Computed values

PET-MAD-S 1.6 (machine-learned potential) predicts that In2VZr3C2 (space group P3m1) has a stiffness matrix element C44 of 68.26 GPa, a Poisson's ratio (Hill) of 0.210, a vL (polycrystal) of 5.355 km/s, a polycrystalline shear wave velocity of 3.243 km/s and a θD^el of 414.4 K.
PBEsol predicts that Ga3In2P2As3 (space group R3m) has a stiffness matrix element C44 of 32.31 GPa, a Poisson's ratio (Hill) of 0.268, a Vickers hardness HV from an empirical formula of 5.538 GPa, a vL (polycrystal) of 4.777 km/s, a polycrystalline shear wave velocity of 2.689 km/s and a θD^el of 309.9 K.
PET-MAD-S 1.6 (machine-learned potential) predicts that PbIn2CaCl6 (space group R3) has a stiffness matrix element C44 of 7.17 GPa, a Poisson's ratio (Hill) of 0.384, a vL (polycrystal) of 2.649 km/s, a polycrystalline shear wave velocity of 1.149 km/s and a θD^el of 121.6 K.
SevenNet-l3i5 (machine-learned potential) predicts that ZnIr2Sr (space group R-3m) has a stiffness matrix element C44 of 2.50 GPa and a Poisson's ratio (Hill) of 0.342.
LDA predicts that GaHg2AgSe4 (space group I-42m) has a stiffness matrix element C44 of 24.48 GPa, a Poisson's ratio (Hill) of 0.371, a vL (polycrystal) of 3.433 km/s, a polycrystalline shear wave velocity of 1.553 km/s and a θD^el of 176.2 K.
PET-OMat-S (machine-learned potential) gives Sn3Mg2S5 (space group R-3m) a stiffness matrix element C44 of 42.66 GPa, a Poisson's ratio (Hill) of 0.276, a vL (polycrystal) of 4.917 km/s, a polycrystalline shear wave velocity of 2.734 km/s and a θD^el of 323.2 K.
LDA predicts that CdGeN2 (space group R-3m) has a stiffness matrix element C44 of -16.60 GPa.
PBEsol predicts that La2CdSi (space group Fm-3m) has a stiffness matrix element C44 of 34.77 GPa, a polarization-averaged intraband plasma energy of 3.613 eV, a direction-averaged ρλ of 19.14 10⁻¹⁶ Ω m², a Poisson's ratio (Hill) of 0.333, a vL (polycrystal) of 3.726 km/s and a polycrystalline shear wave velocity of 1.864 km/s.